DFT results

Formula; Symmetry; Case; Functional; Remark; Result
amorphous SiO2 with 4.1 OH per nm²; -; reaction O-H* + SiH3Cl → O-SiH2Cl* + H2, 1.45 nm² cell, gas at 10 Pa; transition-state theory on HSE06-D3(BJ)//r2SCAN+rVV10; "r2SCAN+rVV10 missed its lab check on sticking probabilities; one patch of a glass that a learned potential made; the slab has a lower form; with estimated vibrations"; decadic logarithm of the rate coefficient in s⁻¹ for reaction out of the adsorbed state at 250 °C -0.3
F⁻-assisted hydrolysis of the Si–N bond in the silicon nitride cluster model Si(NH₂)₂F-NHSiH₃ in aqueous solution; -; associative pathway, 3 additional explicit waters, etchant concentration 1 mol/L; r2SCAN-D4/SMD//B3LYP-D4; "this method missed its lab check; the change with temperature is unreliable; probably overstates the barrier, as another protonated group would leave first; ωB97M-V's Si-N barriers are far below those from measured etch rates"; base-10 logarithm of the per-bond Eyring rate in s⁻¹ at 80 °C and an etchant concentration of 1 mol L⁻¹ 2.6
cubic diamond (C); -; substitutional Ru impurity (RuC), charge 0, atom: C with 3 C at 1.51 Å and 1 Ru at 1.81 Å, 1.8 Å from the defect; PBEsol ΔSCF on r2SCAN geometries; such values missed their lab check; ΔE_B(C 1s) relative to the perfect crystal -1.17 eV
ZrN; Fm3̄m; oxygen atoms randomly occupying nitrogen lattice sites, 12% of N sites, equivalent to 5.8 per 100 total lattice sites, no thermal vibrations, isotropic average; PBEsol + Kubo-Greenwood; not checked against measurements; "residual resistivity ρ_0 12.7 μΩ-cm; residual electrical resistivity normalized by defect concentration 2.2 μΩ cm per % of sites"
gas-phase reaction Zr(SMe)4 → Zr(SMe)3 + SMe; -; -; CCSD(T)//PBE0-D3(BJ); not checked against measurements; bond dissociation enthalpy at 298 K 356.2 kJ mol⁻¹
gas-phase reaction Al(iPr)3 + NH3 → Al(iPr)2(NH2) + C3H8; -; -; r2SCAN-D4//PBE0-D3(BJ); "not checked against measurements; the barrier from the reactants' complex may be much higher"; enthalpy of activation at 298 K (one step, relative to separated reactants) -19.0 kJ mol⁻¹
unpassivated Rh(111) surface; -; "reaction C5H5* → C5H4* + H* (ligand's decomposition on a metal; following CpH → C5H5* + H), slab model with a 0.99 nm² lateral cell"; RPBE//r2SCAN+rVV10; "not checked against measurements; its electronic state is in doubt; r2SCAN+rVV10's magnetism here may be an artefact"; Δ_rE 0.74 eV
Si-O hydrolysis step in acidic wet etching of low-k OSG (modeled by the Si(CH₃)₃-OSiH₃ cluster) with aqueous H₃O⁺; -; explicit solvation by 3 extra waters, 1 molar etchant, direct channel, not via an adduct; ωB97M-V/SMD//B3LYP-D4; "this method missed its lab check; the change with temperature is unreliable; probably too high, as the hydronium must stay beside the bond"; "Gibbs free energy barrier at 80 °C (largest rise from the reactants or any preceding minimum) 102.2 kJ mol⁻¹; base-10 logarithm of the per-bond Eyring rate in s⁻¹ at 80 °C and an etchant concentration of 1 mol L⁻¹ -2.2; Gibbs free energy barrier at 160 °C (largest rise from the reactants or any preceding minimum) 114.8 kJ mol⁻¹; base-10 logarithm of the per-bond Eyring rate in s⁻¹ at 160 °C and an etchant concentration of 1 mol L⁻¹ -0.9"
t-phase Hf₀.₅Zr₀.₅O₂ (P42/nmc) doped with 6.25% La (cation-site basis) and 3.12% F (anion-site basis); -; no applied stress, one SQS realization with cell contents Hf₁₅Zr₁₅La₂O₆₂F₂; r2SCAN+rVV10; -; "density 8.146 g/cc; effective polar phonon frequency 183 cm⁻¹"
one Mo atom on free-standing graphene with a single C vacancy, at 6% biaxial tension; -; -; HSE06+rVV10 on r2SCAN+rVV10 geometries; "not checked against measurements; leaving the opening costs more"; penetration barrier through the sheet from the landing site 1.59 eV
zinc-blende InP; -; P monovacancy (VP), total magnetic moment 1 μB for q = 0 and 0 μB for q = -1; HSE06 + one-dimensional multiphonon theory; "one charge is never the lowest (negative U); other routes probably dominate; such values missed their lab check badly, and real capture can be far faster"; "direct nonradiative multiphonon electron capture cross section at T = 300 K, initial charge state 0 2.3e-17 cm²; direct nonradiative multiphonon electron capture cross section at T = 150 K, initial charge state 0 4.4e-17 cm²; direct nonradiative multiphonon electron capture cross section at T = 450 K, initial charge state 0 1.5e-17 cm²; direct multiphonon rate coefficient for electron capture at T = 300 K into the defect with initial charge q = 0 9.4e-10 cm³/s; activation energy of the electron capture cross-section near 300 K, charge state 0 -0.02 eV"
amorphous phase of In-Ga-Zn-O with 2:2:1 cation stoichiometry; -; "Zn atom (neighbours O at 1.94, 2.00, 2.03, 2.07 and 2.12 Å; nearest metal Ga at 2.72 Å; 3.64 Å from the defect) at interstitial H (charge 0; as H on metal; nearest metals Zn at 1.7 Å, Ga at 1.9 Å, In at 2.9 Å, Ga at 3.1 Å and In at 3.1 Å)"; HSE06 on r2SCAN geometries; "a learned potential made the glass; the structure isn't a minimum in HSE06; this form is never the stable one in HSE06"; "s-channel spin population in the atom's projector augmented-wave sphere -0.001 electrons; l = 1 projected spin population in the atom's PAW augmentation sphere 0.000 electrons; l = 2 spin population in the atom's PAW augmentation sphere 0.006 electrons"
interstitial H near the SiO₂/Si(111) interface; -; distance to interface 2 = 0.1 Å, in a-SiO₂, CN(Si) = 2 at q = +1, CN(Si) = 1 at q = -1; TASK; "one site in one model; the same calculation in HSE06 missed its lab check"; effective correlation energy U_eff at charge state 0 -0.09 eV
Dy2O3; Ia-3; Ti on Dy's site, on the 8a site with 6 O neighbours at a mean 2.28 Å; HSE06; this method missed its lab check; maximum stable charge state 1 e
the gas-phase abstraction SiH2Cl2 + CH3 → SiH2Cl + CH3Cl; -; -; transition-state theory with Eckart tunneling on ωB97M-V//ωB97X-D3(BJ); -; "log₁₀ of the second-order rate constant (cm³ molecule⁻¹ s⁻¹) in the infinite-pressure limit at 100 °C -31.6; log₁₀ of the second-order rate constant (cm³ molecule⁻¹ s⁻¹) in the infinite-pressure limit at 200 °C -27.4; log₁₀ of the second-order rate constant (cm³ molecule⁻¹ s⁻¹) in the infinite-pressure limit at 300 °C -24.7; log₁₀ of the second-order rate constant (cm³ molecule⁻¹ s⁻¹) in the infinite-pressure limit at 400 °C -22.7"
gaseous BH2(PH3); -; name: dihydrido(phosphine)boron; CCSD(T)//ωB97X-D3(BJ); not checked against measurements; "vertical ionization energy 6.88 eV; adiabatic IE 6.63 eV; adiabatic EA with rearrangement of the anion 2.94 eV; VDE of the anion after isomerisation 3.37 eV"